Computed values

tetragonal hafnium orthosilicate (HfSiO$_4$) [I4$_1$/amd], Si$_{\mathrm{Hf}}$–B$_{\mathrm{Si}}$ pair, charge 0, spin 1/2, about C1 symmetry, nucleus: O with 1 Si at 1.68 Å and 1 Hf at 2.49 Å, with the most spin by PBEsol on HSE06 geometries (remark: a lower, rearranged state exists) -> isotropic part of the ¹⁷O hyperfine tensor -39.0 MHz, anisotropic part b of the ¹⁷O hyperfine interaction (A∥ = a$_{iso}$ + 2b) -97.3 MHz, ∫(ρ↑ − ρ↓) dV over the atom's Voronoi cell 0.619 electrons
wurtzite zinc(II) oxide [P6$_3$mc], Pd$_{\mathrm{Zn}}$, charge +2, spin 1, about C3v symmetry, nucleus: O with 1 Pd at 2.00 Å and 3 Zn at 2.01 to 2.06 Å, 2.0 Å from the atom with the most spin, mean of 3 alike by DD-PBE0 on HSE06 geometries -> isotropic part of the ¹⁷O hyperfine tensor -24.4 MHz, anisotropic part b of the ¹⁷O hyperfine interaction (A∥ = a$_{iso}$ + 2b) -16.7 MHz, ¹⁷O NQCC -5.91 MHz, ∫(ρ↑ − ρ↓) dV over the atom's Voronoi cell 0.317 electrons
sapphire (aluminum oxide), Si$_{\mathrm{Al}}$–Si$_{\mathrm{Al}}$ pair, charge -1, spin 1/2, about C3 symmetry, nucleus: O with 4 Al at 1.87 to 1.98 Å, 2.69 Å from the atom with the most spin, mean of 3 alike by r2SCAN on HSE06 geometries (remark: this charge is never the stable one; in a test radical the isotropic part was over 25% off the all-electron value) -> isotropic part of the ¹⁷O hyperfine tensor -58.1 MHz, anisotropic part b of the ¹⁷O hyperfine interaction (A∥ = a$_{iso}$ + 2b) -7.95 MHz
cubic Y2O3 [Ia-3], Ca on Y's site next to Zr on Y's site, charge -1, spin 1/2, on the Y site with 6 O at a mean 2.28 Å and the Y site with 6 O at a mean 2.28 Å, about C1 symmetry, nucleus: O with 1 Zr at 2.15 Å and 3 Y at 2.24 to 2.34 Å, 2.15 Å from the atom with the most spin by DD-PBE0 on HSE06 geometries -> isotropic part of the ¹⁷O hyperfine tensor -13.8 MHz, anisotropic part b of the ¹⁷O hyperfine interaction (A∥ = a$_{iso}$ + 2b) -5.22 MHz, ¹⁷O NQCC -1.00 MHz, ∫(ρ↑ − ρ↓) dV over the atom's Voronoi cell 0.081 electrons